First-principles data

Task: estimate the DFT-r2SCAN result for TaSi2C3 [P3m1] (-0.8% equibiaxial strain in (0001)).
Answer: cell parameter a 3.147 Å, lattice parameter c 16.06 Å, D_calc 6.588 g cm⁻³, mean nearest-neighbour (NN) spacing 1.933 Å, minimum first-shell distance around Ta 2.027 Å and distance from Ta to its farthest first-shell neighbor 2.157 Å

Task: estimate the DFT-PBEsol result for 2H-silver.
Answer: density of states within about 0.2 eV of the Fermi energy 0.286 states/eV per atom and mean carrier speed at the Fermi energy 13.36 10⁵ m/s